Calculated properties

When Cs2KSnOF5 (I4mm) (uniaxial strain ∥ [110]: -2.4%) is calculated with HSE12, the calculated E_g^dir is 5.251 eV.
When NbRh (P4/mmm) is calculated with r2SCAN, the N(E) within ~0.2 eV of E_F is 0.790 states/eV per atom and the Fermi-surface average of v_F is 6.277 10⁵ m/s.
When PbSnS2 (P-1) is calculated with HSE06, the calculated energy gap is 1.06 eV. Measurements on PbSnS2 (Pnma) find an optical gap of 1.05 eV.
When HfTi2C2 (P3m1) is calculated with PET-OMat-S (machine-learned potential), the E_f is -0.72 eV atom⁻¹.
We ran CAM-B3LYP on C4Cl4S3 (P-1) (at a pressure of 3 GPa) and found that its calculated E_g^dir is 5.885 eV.
We ran r²SCAN+D3(BJ) on H3CdSBr3 (P1) (in the H3CdSI3 lattice) and found that its m_e* is 0.40 mₑ.
When Zr3Pt2Se10 (C2/m) is calculated with sX-LDA, the calculated E_g^dir is 0.798 eV.
We ran PBEsol on Rb2CsNbO4 (I-42m) and found that its elastic modulus C33 is 26.21 GPa, its elastic modulus C44 is 12.44 GPa, its polycrystalline Poisson's ratio ν (Hill average) is 0.383, its polycrystalline longitudinal elastic wave velocity v_l is 3.116 km s⁻¹, its polycrystalline shear wave velocity is 1.356 km s⁻¹ and its Debye temperature from elastic wave velocities is 157.2 K.
When RePd6Au2 (C2/m) ((010) biaxial strain, ε_∥ = +1%, ε_⊥ = 0) is calculated with r2SCAN, the N(E) within ~0.2 eV of E_F is 1.111 states/eV per atom, the E(ε) − E(0) is 3.976 meV per atom and the average in-plane stress (tensile positive) is 3.975 GPa.
We ran rVV10 on Ga4Al4Se7S (P3m1) (at 3 GPa) and found that its atomic volume is 23.4 Å^3/atom.
When W5Nb (P4/mmm) is calculated with PBEsol (remark: without LO-TO splitting), the highest Γ-point phonon frequency is 258 cm⁻¹.
We ran vdW-DF on YSeCl (Pmmn) (remark: doubtful) and found that its m_e* is 0.73 mₑ.
When In4N3P (Cm) is calculated with PET-MAD-S 1.6 (machine-learned potential), the configurational energy (Pm ordering taken as zero) is -4.699 meV per atom.
When NCl (P-1) is calculated with rev-vdW-DF2, the calculated E_g^dir is 2.802 eV.
When Ba5Bi2OTe (P4/mmm) is calculated with HSE06, the mass per unit volume is 5.860 g/cm^3, the mean NN distance is 3.170 Å, the cell length a is 5.238 Å, the unit cell dimension c is 12.89 Å and the average distance from the Bi site to its 9 nearest neighbors is 3.734 Å.
We ran MS0 on Zr4CN3 (Cmmm) and found that its atomic volume is 12.3 Å^3/atom.
When PbCdSn2Se4 (Cccm) is calculated with PET-MAD-S 1.6 (machine-learned potential), the polycrystalline shear wave velocity is 1.903 km s⁻¹ and the Debye temperature from elastic wave velocities is 211.2 K.
We ran PBEsol on LaFe2CoC (P4/mmm) and found that its N(E) within ~0.2 eV of E_F is 0.923 states/eV per atom, its spin polarisation of the electronic states near the Fermi level is -53.22 %, its Hill-averaged shear modulus G_H is 71.71 GPa, its VRH Young's modulus is 190.4 GPa, its elastic modulus C11 is 308.0 GPa and its elastic modulus C12 is 134.7 GPa.
When KInBa2Br6 (R3) is calculated with r2SCAN, the hole effective mass m_h* harmonically averaged over directions is 4.486 mₑ.
We ran PET-OMat-S (machine-learned potential) on UPtPb (P-62m) and found that its E_f is -0.24 eV atom⁻¹.
We ran PBEsol on AgCrTe2 (Cm) (remark: not the ground state) and found that its atomic volume is 24.7 Å^3/atom.
We ran PBEsol on Ba2CdS3 (P-3m1) and found that its m_e* is 0.27 mₑ.
When C2GeSi (R3m) is calculated with GFN1-xTB (tight binding), the N(E) within ~0.2 eV of E_F is 0.297 states/eV per atom.
We ran LDA on CuIr7 (Fm-3m) (ε_biax = -2% in the (001) plane) (remark: doubtful: the average over energy may be far from the value at the Fermi level itself, and can even change the other way) and found that its N(E) within ~0.2 eV of E_F is 1.278 states/eV per atom.
We ran TM on Na2MnTeO6 (R3) (FM spin arrangement) and found that its magnetic moment is 0.30 μB/atom.
When LiRuNiGa (F-43m) is calculated with PET-OMat-S (machine-learned potential), the polycrystalline longitudinal elastic wave velocity v_l is 5.293 km s⁻¹, the polycrystalline shear wave velocity is 2.767 km s⁻¹ and the Debye temperature from elastic wave velocities is 398.2 K.
We ran PBEsol on CoIr2Si4 (C2/m) and found that its atomic volume is 13.5 Å^3/atom.
We ran r2SCAN on CaFeBi2O6 (R3) and found that its maximum spin magnetic moment on a single atom is 1.697 Bohr magnetons.
When Lu3O4At (P4/mmm) is calculated with DD-PBE0, the calculated E_g^dir is 2.761 eV.
When Ba4Sr3MgGe4 (Pm) (ε_biax = +1.5% in the (001) plane) is calculated with HSE06, the cell length a is 8.644 Å, the unit-cell edge length b is 5.202 Å, the unit cell dimension c is 9.404 Å, the mass per unit volume is 4.427 g/cm^3, the mean NN distance is 3.223 Å and the shortest Ge–neighbor distance in the first coordination shell is 2.931 Å.
When Al2InGa5As7Sb (Pm) (uniaxial strain ∥ [001]: +1%) is calculated with r2SCAN, the E(ε) − E(0) is 0.822 meV per atom and the uniaxial normal stress (compression negative) is 1.136 GPa.
When Cd4HgTe2Se3 (Cm) is calculated with r2SCAN, the cell length a is 7.742 Å, the unit-cell edge length b is 4.470 Å, the unit cell dimension c is 18.40 Å, the mass per unit volume is 6.016 g/cm^3, the mean NN distance is 2.698 Å and the conventional unit cell angle β is 98.06 degrees.